[r²SCAN+rVV10] clean copper (111) surface, reaction CoCp(CO)2 → Co(C5H5)(CO)* + CO* (CoCp(CO)2 = dicarbonyl(cyclopentadienyl)cobalt) at a full inhibitor layer of butanethiol (bound by BuSH → C4H9S* + ½ H2; 6.1 per nm²), less one molecule per cell,, supercell area of 1.48 nm²: d_TS(Co–C), reacting atoms = 3.30 Å, d_TS(Co–Cu), reacting atoms = 2.43 Å, d_TS(C–Cu), reacting atoms = 2.42 Å
[r²SCAN+rVV10] a-HfO2 with a surface OH coverage of 6.7 per nm², reaction [C6H6N]* + Hf(NO3)4 → NO3* + [C6H6N]Hf(NO3)3 at a full inhibitor layer of aniline (bound by aniline + OH* → C6H6N* + H2O; 4.2 per nm²), less one molecule per cell,, supercell area of 1.19 nm² (remark: not checked against measurements; one patch of a glass that a learned potential made): ΔE, separated reactants → separated products = 0.20 eV